When Ca3Ru2Ga9 (Immm) is calculated with DFT (r2SCAN), the bulk modulus is 83 GPa.